{"formula": "tetragonal NbAlCa2O6", "sg": "I4/m", "xc": "r2SCAN", "heat of formation [eV/atom]": -3.3}